Calculated properties

compound & symmetry & theory & remark & result & measured \\
\hline
monoclinic Ir$_{3}$Si$_{5}$ & P2$_{1}$/c & optB88-vdW//rev-vdW-DF2 & - & ΔH$_{f}$ -0.52 eV/atom & - \\
WC-type molybdenum monophosphide & - & RPBE//rev-vdW-DF2 & not checked against measurements & ΔH$_{f}$ (from solid Mo and black phosphorus) -0.66 eV/atom & - \\
brookite titania & Pbca & RPBE//rev-vdW-DF2 & not checked against measurements & ΔH$_{f}$ -2.85 eV/atom & formation enthalpy -941.8 kJ/mol (brookite, 298 K) \\
hexagonal tantalum mononitride & P-62m & r2SCAN & - & ΔH$_{f}$ -1.35 eV/atom & TaN (phase not stated): formation enthalpy -58.2 kcal/mol, or -1.26 eV/atom (298 K) \\